Computed values

| Crystal | Method | Smallest bond length between C of the adsorbate and Ru of the surface [Å] | Smallest bond length between N of the adsorbate and Ru of the surface [Å] | Carbon–hydrogen bond length in the adsorbate [Å] | Length of the C–C bond in the adsorbed state [Å] | Length of the longest C-N bond within the adsorbed species [Å] |
|---|---|---|---|---|---|---|
| CH3NCCH/Ru(10-11) | rev-vdW-DF2 | 2.05 | 2.11 | 1.10 | 1.40 | 1.47 |